Q: What does PET-OMat-S (machine-learned potential) give for GeSi₂Sn in P3m1 (under uniaxial strain of -3% in the [112̄0] direction)?
A: The energy relative to the unstrained cell is 7.225 meV/atom and the uniaxial stress, positive in tension is -3.099 GPa.

Q: What does DFT (PBE) give for CdF₄Sr in P4/mmm (remark: without LO-TO splitting)?
A: The highest zone-center phonon is 363 cm⁻¹.

Q: What does PET-MAD-S 1.6 (machine-learned potential) give for KIF4 in I4/mcm?
A: The formation energy is -2.07 eV per atom.

Task: estimate the PBE+D3(BJ) result for WVS4 in P-6m2 (-2% biaxial strain in the (0001) plane).
Answer: lattice constant a 3.084 Å, lattice constant c 11.92 Å, density 6.141 g/cm³, mean distance to the nearest neighbour 2.359 Å, shortest distance from V to its first shell of neighbours 2.325 Å and longest distance from V to its first shell of neighbours 2.325 Å

Task: estimate the HSE06@PBE result for CdLi₂P₂Zn in R3m ((0001)-plane biaxial strain: +2%, cell clamped out of plane).
Answer: theoretical band gap 1.63 eV

Q: What does DFT-LDA give for rhombohedral KNbO₃ in R3m (+2% axial strain along [0001] at fixed cross-section)?
A: The energy relative to the unstrained cell is 3.774 meV/atom and the uniaxial stress, positive in tension is 4.778 GPa.

Task: estimate the DFT (PBEsol) result for C₄Ge₇Sn in P3m1.
Answer: formation energy 0.61 eV per atom

Q: What does rev-vdW-DF2 give for Ge₅Se₇Sn₃Te in Pm (under +5.4% shear between [100] and [010])?
A: The mean distance to the nearest neighbour is 2.647 Å, the shortest distance from Se to its first shell of neighbours is 2.558 Å and the longest distance from Se to its first shell of neighbours is 2.828 Å.